Computed values

## ScCoFeGe2(100) slab (I-4m2, no. 119), 5.8 Å thin film
DFT-PBEsol results
density of states within about 0.2 eV of the Fermi energy: 0.856 states/eV per atom
electron spin polarization in an energy window around E_F: -15.53 %
maximum spin magnetic moment on a single atom: 1.900 Bohr magnetons

## Ti2Al5 (C2/m), (100) surface, 17.0 Å film
r2SCAN-L results
density of states within about 0.2 eV of the Fermi energy: 0.726 states/eV per atom

## Ti2NbIn(110) slab (Fm-3m, no. 225), 11.6 Å thin film
r2SCAN+rVV10 results
density of states within about 0.2 eV of the Fermi energy: 1.054 states/eV per atom

## MgSc2Au4In, (11-20) film, about 12 Å thick ({110} on the underlying cubic axes)
DFT-PBEsol results
density of states within about 0.2 eV of the Fermi energy: 0.537 states/eV per atom

## ZrMn6Ge6 (P6/mmm), (10-11) surface, 3.8 Å film
DFT-r2SCAN results
density of states within about 0.2 eV of the Fermi energy: 0.590 states/eV per atom
electron spin polarization in an energy window around E_F: -28.87 %
maximum spin magnetic moment on a single atom: 3.893 Bohr magnetons

## Mn4FePtNi4(110) slab (P4/m, no. 83), 9.4 Å thin film
DFT-r2SCAN results
density of states within about 0.2 eV of the Fermi energy: 0.387 states/eV per atom
electron spin polarization in an energy window around E_F: -22.74 %
maximum spin magnetic moment on a single atom: 4.216 Bohr magnetons

## Ti2CoGa (P4/mmm), (110) surface, 7.8 Å film
r2SCAN+rVV10 results
density of states within about 0.2 eV of the Fermi energy: 0.893 states/eV per atom

## D019 Ti3Sn(10-11) slab (P6_3/mmc, no. 194), 10.3 Å thin film
DFT-r2SCAN results
density of states within about 0.2 eV of the Fermi energy: 1.188 states/eV per atom

## YCr6Ge6(10-11) slab (P6/mmm, no. 191), 3.9 Å thin film
DFT-HSE06 results
density of states within about 0.2 eV of the Fermi energy: 0.274 states/eV per atom

## ZrPtIn(110) slab (F-43m, no. 216), 4.5 Å thin film
DFT-HSE06 results
density of states within about 0.2 eV of the Fermi energy: 0.981 states/eV per atom

## Ta3Nb4Mn(110) slab (P4/mmm, no. 123), 6.8 Å thin film
HISS results
remark: doubtful: the cells may be in different spin or electronic states, so their differences needn't come from the stated change
density of states within about 0.2 eV of the Fermi energy: 0.622 states/eV per atom

## Ru5Ir (P-62m)
DFT (LDA) results
density of states within about 0.2 eV of the Fermi energy: 0.767 states/eV per atom